Computed values

compound  system  functional  remark  IR intensity per cell with the field normal to the surface [km/mol]
Si(100)-(2×1), with one NH2 and one H on each dimer, and every NH2 on the same side of the row  band of the scissor of NH2 bonded to Si (4 modes per cell), 1.2 nm² cell  rev-vdW-DF2  not checked against measurements  39